BaGaSb (barium gallium antimonide) (space group P3m1) / r2SCAN+rVV10 / electron density of states mass: 0.29 m_e / effective density of conduction states at 300 K: 3.9e+18 per cm³ / distance to the next conduction band: 1.65 eV / hole mass: 0.30 m_e / hole density of states mass: 1.5 m_e / effective density of valence states at 300 K: 4.6e+19 per cm³
C4H8Cl3MoO2 (space group P-1) / r2SCAN+rVV10 / electron density of states mass: 17 m_e / effective density of conduction states at 300 K: 1.7e+21 per cm³ / distance to the next conduction band of its spin: 0.01 eV / hole density of states mass: 24 m_e / effective density of valence states at 300 K: 3e+21 per cm³ / distance to the next valence band of its spin: 0.00 eV
RaAu2F12 (space group P-4m2) / r2SCAN+rVV10 / electron density of states mass: 2.1 m_e / effective density of conduction states at 300 K: 7.8e+19 per cm³ / distance to the next conduction band: 0.00 eV / hole mass: 3.9 m_e / hole density of states mass: 12 m_e / effective density of valence states at 300 K: 1.1e+21 per cm³
F4H3Tl (space group R-3c) / r2SCAN meta-GGA / electron density of states mass: 1.5 m_e / effective density of conduction states at 300 K: 4.8e+19 per cm³ / distance to the next conduction band: 0.43 eV / hole mass: 1.8 m_e / hole density of states mass: 1.8 m_e / effective density of valence states at 300 K: 6.1e+19 per cm³
Rb2ZnSeS (space group P21/m) / r2SCAN+rVV10 / electron density of states mass: 0.31 m_e / effective density of conduction states at 300 K: 4.2e+18 per cm³ / distance to the next conduction band: 0.79 eV / hole mass: 1.2 m_e / hole density of states mass: 3.6 m_e / effective density of valence states at 300 K: 1.7e+20 per cm³
Ba4O18Sb3Sr2Y3 (space group P1) / r2SCAN meta-GGA / electron density of states mass: 0.45 m_e / effective density of conduction states at 300 K: 7.6e+18 per cm³ / distance to the next conduction band: 0.23 eV / hole mass: 2.8 m_e / hole density of states mass: 8.6 m_e / effective density of valence states at 300 K: 6.3e+20 per cm³
Mg3MnTe4 (magnesium manganese telluride) (space group P-4m2) / r2SCAN+rVV10 / electron density of states mass: 2.2 m_e / effective density of conduction states at 300 K: 8e+19 per cm³ / distance to the next conduction band of its spin: 0.10 eV / hole mass: 2.0 m_e / hole density of states mass: 4.0 m_e / effective density of valence states at 300 K: 2e+20 per cm³
LaMo2O6 (lanthanum molybdenum oxide) (space group P2_1) / r2SCAN+U / electron density of states mass: 23 m_e / effective density of conduction states at 300 K: 2.8e+21 per cm³ / distance to the next conduction band of its spin: 0.00 eV / hole mass: 6.3 m_e / hole density of states mass: 5.9 m_e / effective density of valence states at 300 K: 3.6e+20 per cm³
MgFe2I8 (space group C2/m) / r2SCAN+U+rVV10 / electron density of states mass: 4.1 m_e / effective density of conduction states at 300 K: 2.1e+20 per cm³ / distance to the next conduction band of its spin: 0.03 eV / hole mass: 2.9 m_e / hole density of states mass: 4.2 m_e / effective density of valence states at 300 K: 2.2e+20 per cm³
C8H10O4 (space group P-1) / r2SCAN+rVV10 / electron density of states mass: 4.3 m_e / effective density of conduction states at 300 K: 2.3e+20 per cm³ / distance to the next conduction band: 0.17 eV / hole mass: 31 m_e / hole density of states mass: 17 m_e / effective density of valence states at 300 K: 1.8e+21 per cm³
Mg30AlTiO32 (magnesium aluminum titanium oxide) (space group P4/mmm) / r2SCAN+U / electron density of states mass: 0.23 m_e / effective density of conduction states at 300 K: 2.9e+18 per cm³ / distance to the next conduction band of its spin: 2.57 eV / distance to the conduction bottom of the other spin: 0.11 eV / hole density of states mass: 12 m_e / effective density of valence states at 300 K: 1.1e+21 per cm³
indium(III) sulfide (space group R-3) / r2SCAN meta-GGA / electron density of states mass: 0.14 m_e / effective density of conduction states at 300 K: 1.4e+18 per cm³ / distance to the next conduction band: 2.14 eV / hole mass: 1.0 m_e / hole density of states mass: 4.8 m_e / effective density of valence states at 300 K: 2.6e+20 per cm³
Rb2ZnO2 (space group Ibam) / r2SCAN meta-GGA / electron density of states mass: 0.35 m_e / effective density of conduction states at 300 K: 5.1e+18 per cm³ / distance to the next conduction band: 2.85 eV / hole mass: 7.1 m_e / hole density of states mass: 14 m_e / effective density of valence states at 300 K: 1.3e+21 per cm³
Rb4Na2BiP (rubidium sodium bismuth phosphide) (space group P-6m2) / r2SCAN+rVV10 / electron density of states mass: 0.13 m_e / effective density of conduction states at 300 K: 1.1e+18 per cm³ / distance to the next conduction band: 1.89 eV / hole mass: 2.6 m_e / hole density of states mass: 4.1 m_e / effective density of valence states at 300 K: 2.1e+20 per cm³
SrYCuS3 (strontium yttrium copper sulfide) (space group Cmcm) / r2SCAN meta-GGA / electron density of states mass: 0.72 m_e / effective density of conduction states at 300 K: 1.5e+19 per cm³ / distance to the next conduction band: 0.44 eV / hole mass: 1.1 m_e / hole density of states mass: 1.3 m_e / effective density of valence states at 300 K: 3.8e+19 per cm³
RbH3As4O12 (space group P1) / r2SCAN meta-GGA / electron density of states mass: 0.57 m_e / effective density of conduction states at 300 K: 1.1e+19 per cm³ / distance to the next conduction band: 1.28 eV / hole mass: 18 m_e / hole density of states mass: 17 m_e / effective density of valence states at 300 K: 1.8e+21 per cm³
GeIn2Te4 (space group I-4) / r2SCAN+rVV10 / electron density of states mass: 1.0 m_e / effective density of conduction states at 300 K: 2.7e+19 per cm³ / distance to the next conduction band: 0.18 eV / hole mass: 0.90 m_e / hole density of states mass: 3.5 m_e / effective density of valence states at 300 K: 1.6e+20 per cm³
Ba2SrPbSe4 (barium strontium lead selenide) (space group P2/m) / r2SCAN+rVV10 / electron density of states mass: 0.74 m_e / effective density of conduction states at 300 K: 1.6e+19 per cm³ / distance to the next conduction band: 0.02 eV / hole mass: 0.95 m_e / hole density of states mass: 1.2 m_e / effective density of valence states at 300 K: 3.4e+19 per cm³
Eu2ThH8 (europium thorium hydride) (space group Immm) / r2SCAN meta-GGA / electron density of states mass: 5.2 m_e / effective density of conduction states at 300 K: 3e+20 per cm³ / distance to the next conduction band of its spin: 0.00 eV / hole mass: 15 m_e / hole density of states mass: 6.6 m_e / effective density of valence states at 300 K: 4.3e+20 per cm³
FSe (space group P1) / r2SCAN+rVV10 / electron density of states mass: 1.4 m_e / effective density of conduction states at 300 K: 4e+19 per cm³ / distance to the next conduction band: 0.75 eV / hole mass: 1.5 m_e / hole density of states mass: 3.2 m_e / effective density of valence states at 300 K: 1.4e+20 per cm³
Ag2MnSnS4 (silver manganese tin sulfide) (space group I-42m) / r2SCAN meta-GGA / electron density of states mass: 0.24 m_e / effective density of conduction states at 300 K: 3e+18 per cm³ / distance to the next conduction band of its spin: 1.31 eV / hole mass: 1.7 m_e / hole density of states mass: 2.7 m_e / effective density of valence states at 300 K: 1.1e+20 per cm³
K2P (space group R-3m) / r2SCAN+rVV10 / electron density of states mass: 0.32 m_e / effective density of conduction states at 300 K: 4.5e+18 per cm³ / distance to the next conduction band: 1.66 eV / hole mass: 2.8 m_e / hole density of states mass: 4.6 m_e / effective density of valence states at 300 K: 2.5e+20 per cm³
Ag2PRbSe4 (space group I-42m) / r2SCAN+rVV10 / electron density of states mass: 0.19 m_e / effective density of conduction states at 300 K: 2.1e+18 per cm³ / distance to the next conduction band: 2.13 eV / hole mass: 0.50 m_e / hole density of states mass: 0.49 m_e / effective density of valence states at 300 K: 8.5e+18 per cm³
CsK2CrO4 (cesium potassium chromium oxide) (space group I-42m) / r2SCAN+U / electron density of states mass: 1.6 m_e / effective density of conduction states at 300 K: 5e+19 per cm³ / distance to the next conduction band of its spin: 1.72 eV / distance to the conduction bottom of the other spin: 0.86 eV / hole mass: 7.6 m_e / hole density of states mass: 8.4 m_e
O9P2Sr2Ti (space group Cc) / r2SCAN meta-GGA / electron density of states mass: 5.6 m_e / effective density of conduction states at 300 K: 3.4e+20 per cm³ / distance to the next conduction band: 0.03 eV / hole mass: 5.8 m_e / hole density of states mass: 6.3 m_e / effective density of valence states at 300 K: 3.9e+20 per cm³
F4Fe3O2 (space group C2/m) / r2SCAN+U / electron density of states mass: 21 m_e / effective density of conduction states at 300 K: 2.5e+21 per cm³ / distance to the next conduction band of its spin: 0.15 eV / distance to the conduction bottom of the other spin: 0.09 eV / hole mass: 20 m_e / hole density of states mass: 14 m_e
Rb6NiSi2O8 (space group P-1) / r2SCAN+U / electron density of states mass: 7.9 m_e / effective density of conduction states at 300 K: 5.6e+20 per cm³ / distance to the next conduction band: 0.51 eV / hole density of states mass: 30 m_e / effective density of valence states at 300 K: 4.1e+21 per cm³ / distance to the next valence band: 0.03 eV
RbSrTaO4 (rubidium strontium tantalum oxide) (space group P2_1/m) / r2SCAN meta-GGA / electron density of states mass: 0.56 m_e / effective density of conduction states at 300 K: 1.1e+19 per cm³ / distance to the next conduction band: 1.35 eV / hole mass: 5.6 m_e / hole density of states mass: 10 m_e / effective density of valence states at 300 K: 8.5e+20 per cm³
Tl2Ag3(PO4)3 (space group C2/c) / r2SCAN meta-GGA / electron density of states mass: 0.40 m_e / effective density of conduction states at 300 K: 6.3e+18 per cm³ / distance to the next conduction band: 1.49 eV / hole mass: 10 m_e / hole density of states mass: 13 m_e / effective density of valence states at 300 K: 1.2e+21 per cm³
BKSe4 (space group C2/c) / r2SCAN+rVV10 / electron density of states mass: 1.4 m_e / effective density of conduction states at 300 K: 4.2e+19 per cm³ / distance to the next conduction band: 0.45 eV / hole mass: 1.2 m_e / hole density of states mass: 1.5 m_e / effective density of valence states at 300 K: 4.7e+19 per cm³
AgCu3In4Te8 (silver copper indium telluride) (space group P1) / r2SCAN+rVV10 / electron density of states mass: 0.058 m_e / effective density of conduction states at 300 K: 3.5e+17 per cm³ / distance to the next conduction band: 1.01 eV / hole mass: 0.52 m_e / hole density of states mass: 1.3 m_e / effective density of valence states at 300 K: 3.9e+19 per cm³
CaCrLaO6Ti (space group Pc) / r2SCAN+U / electron density of states mass: 2.0 m_e / effective density of conduction states at 300 K: 7.3e+19 per cm³ / distance to the next conduction band of its spin: 0.05 eV / hole mass: 4.2 m_e / hole density of states mass: 6.3 m_e / effective density of valence states at 300 K: 4e+20 per cm³